## SrMg2Ag in Cmcm
r²SCAN results
energy width of the hyperbolic regime: 0.00 eV
CIE 1976 a,b chroma: 10
L* colour parameter: 84
colour coordinate a*: -2
CIELAB b*: -9
smallest eigenvalue of the plasma frequency tensor: 3.78 eV

## delafossite platinum cobaltate
r²SCAN results
energy width of the hyperbolic regime: 1.01 eV
CIE 1976 a,b chroma: 3
L* colour parameter: 73
colour coordinate a*: 3
CIELAB b*: -1
smallest eigenvalue of the plasma frequency tensor: 0.12 eV